According to DFT (PBE), akimotoite (MgSiO3) (R-3) (-3% biaxial strain in the (0001) plane, other dimensions held) has a calculated smallest direct gap of 6.579 eV. In experiments on unstrained MgSiO3 (enstatite, Pbca), the band gap is 8.8 eV (300 K, normal-incidence specular reflectance).